ordered Na₁.₅Li₀.₅Te [No. 115] by r2SCAN + SOC -> valence spin splitting 0.00 meV, conduction spin splitting 0.00 meV